CuSeF (C2/m, monoclinic) by r2SCAN meta-GGA → Weiss temperature -53 K
NaAc2MnO6 (P21/c) by HSE06 hybrid DFT → theoretical band-gap energy 0.34 eV